{"formula": "zircon-type ZrSiO4", "case": "O-site vacancy complexed with a Si-site vacancy (VO–VSi), charge -3, spin 1/2, about Cs symmetry, nucleus: Si with 4 O at 1.63 to 1.64 Å, 2.93 Å from the atom with the most spin", "xc": "HSE", "remark": "the isotropic part lacks core polarization", "²⁹Si HFC Axx (principal value of smallest magnitude) [MHz]": -38.8, "²⁹Si principal hyperfine coupling constant (intermediate in magnitude) [MHz]": -39.2, "silicon-29 hyperfine interaction along the principal axis of strongest coupling [MHz]": -40.8}
{"formula": "4H-carborundum", "case": "As-for-Si substitution complexed with a Be-for-Si substitution (AsSi–BeSi), 4H polytype, charge 0, spin 1/2, on the hexagonal site of Si and the quasi-cubic site of Si, about C1 symmetry, nucleus: Si with 4 C at 1.86 to 1.90 Å, 1.86 Å from the atom with the most spin, the 2nd highest in isotropic coupling's size of 3 such", "xc": "HSE", "remark": "the isotropic part lacks core polarization", "²⁹Si HFC Axx (principal value of smallest magnitude) [MHz]": 24.9, "²⁹Si principal hyperfine coupling constant (intermediate in magnitude) [MHz]": 26.0, "silicon-29 hyperfine interaction along the principal axis of strongest coupling [MHz]": 27.9}
{"formula": "c-elemental silicon", "case": "substitutional Au complexed with substitutional Bi (AuSi–BiSi), charge -1, spin 1/2, about C1 symmetry, nucleus: Si with 3 Si at 2.32 Å and 1 Au at 2.35 Å, 4.13 Å from the atom with the most spin", "xc": "HSE", "remark": "rough, as it's sensitive to the k-mesh; the isotropic part lacks core polarization", "²⁹Si HFC Axx (principal value of smallest magnitude) [MHz]": 21.9, "²⁹Si principal hyperfine coupling constant (intermediate in magnitude) [MHz]": 22.4, "silicon-29 hyperfine interaction along the principal axis of strongest coupling [MHz]": 23.8}
{"formula": "beta-trisilicon tetranitride", "case": "Rh-for-Si substitution (RhSi), charge -1, spin 1, about C1 symmetry, nucleus: Si with 4 N at 1.68 to 1.77 Å, 2.85 Å from the atom with the most spin", "xc": "HSE", "remark": "the isotropic part lacks core polarization", "²⁹Si HFC Axx (principal value of smallest magnitude) [MHz]": 3.01, "²⁹Si principal hyperfine coupling constant (intermediate in magnitude) [MHz]": 4.99, "silicon-29 hyperfine interaction along the principal axis of strongest coupling [MHz]": 5.40}
{"formula": "alpha-quartz SiO2", "sg": "P3221", "case": "Mg on Si's site next to interstitial Li, charge 0, spin 1/2, about C1 symmetry, nucleus: Si with 4 O at 1.59 to 1.67 Å, 1.67 Å from the atom with the most spin", "xc": "HSE", "remark": "the isotropic part lacks core polarization", "²⁹Si HFC Axx (principal value of smallest magnitude) [MHz]": 32.6, "²⁹Si principal hyperfine coupling constant (intermediate in magnitude) [MHz]": 34.7, "silicon-29 hyperfine interaction along the principal axis of strongest coupling [MHz]": 35.7}
{"formula": "α-Al2O3", "sg": "R-3c", "case": "N on O's site next to Si on Al's site, charge +1, spin 1/2, about C1 symmetry, nucleus: Si with 5 O at 1.77 to 1.91 Å and 1 N at 1.80 Å, part of the defect, 1.8 Å from the atom with the most spin", "xc": "HSE", "remark": "the isotropic part lacks core polarization", "²⁹Si HFC Axx (principal value of smallest magnitude) [MHz]": 33.6, "²⁹Si principal hyperfine coupling constant (intermediate in magnitude) [MHz]": 34.3, "silicon-29 hyperfine interaction along the principal axis of strongest coupling [MHz]": 34.9}
{"formula": "zincblende SiGe", "sg": "F-43m", "case": "interstitial Zn (Zn_i), an ordered alloy, charge +1, spin 1/2, about Td symmetry, nucleus: Si with 4 Ge at 2.40 Å, 9.91 Å from the atom with the most spin, mean of 12 alike", "xc": "HSE", "remark": "the isotropic part lacks core polarization", "²⁹Si HFC Axx (principal value of smallest magnitude) [MHz]": -2.94, "²⁹Si principal hyperfine coupling constant (intermediate in magnitude) [MHz]": -3.06, "silicon-29 hyperfine interaction along the principal axis of strongest coupling [MHz]": -4.13}
{"formula": "Si2N2O (disilicon dinitride oxide)", "sg": "Cmc21", "case": "Mn-for-Si substitution (MnSi), charge 0, spin 3/2, about C1 symmetry, nucleus: Si with 1 O at 1.62 Å and 3 N at 1.72 to 1.73 Å, 2.97 Å from the atom with the most spin", "xc": "HSE", "remark": "the isotropic part lacks core polarization", "²⁹Si HFC Axx (principal value of smallest magnitude) [MHz]": -6.07, "²⁹Si principal hyperfine coupling constant (intermediate in magnitude) [MHz]": -6.36, "silicon-29 hyperfine interaction along the principal axis of strongest coupling [MHz]": -8.82}
{"formula": "β-Ga2O3", "sg": "C2/m", "case": "Fe on Ga's site next to Si on Ga's site, charge +1, spin 5/2, on the Ga site with 4 O at a mean 1.84 Å and the Ga site with 6 O at a mean 2.00 Å, about Cs symmetry, nucleus: Si with 4 O at 1.65 Å, part of the defect, 3.29 Å from the atom with the most spin", "xc": "HSE", "remark": "the isotropic part lacks core polarization", "²⁹Si HFC Axx (principal value of smallest magnitude) [MHz]": -0.15, "²⁹Si principal hyperfine coupling constant (intermediate in magnitude) [MHz]": -0.44, "silicon-29 hyperfine interaction along the principal axis of strongest coupling [MHz]": -1.48}
{"formula": "monoclinic hafnium(IV) oxide", "case": "Si-for-Hf substitution complexed with interstitial N (Si_Hf–N_i), charge +2, spin 1/2, about C1 symmetry, nucleus: Si with 4 O at 1.64 to 1.85 Å and 1 N at 1.78 Å, part of the defect, 1.78 Å from the atom with the most spin", "xc": "HSE", "remark": "the isotropic part lacks core polarization", "²⁹Si HFC Axx (principal value of smallest magnitude) [MHz]": 24.2, "²⁹Si principal hyperfine coupling constant (intermediate in magnitude) [MHz]": 26.1, "silicon-29 hyperfine interaction along the principal axis of strongest coupling [MHz]": 27.2}
{"formula": "baddeleyite (zirconium(IV) oxide)", "case": "Hf-for-Zr substitution complexed with a Si-for-Zr substitution (HfZr–SiZr), charge -1, spin 1/2, about C1 symmetry, nucleus: Si with 3 O at 1.66 to 1.69 Å, part of the defect and with the most spin", "xc": "HSE", "remark": "the isotropic part lacks core polarization", "²⁹Si HFC Axx (principal value of smallest magnitude) [MHz]": -1578, "²⁹Si principal hyperfine coupling constant (intermediate in magnitude) [MHz]": -1579, "silicon-29 hyperfine interaction along the principal axis of strongest coupling [MHz]": -1760}